Computed values

Q: What does r2SCAN meta-GGA give for Th2UO6 (space group P-3m1, no. 164)?
A: The volume per atom is 14.3 Å^3/atom.

Task: estimate the PBE0 result for LuAlF6 (space group Fm-3m).
Answer: volume per atom 15.3 Å^3/atom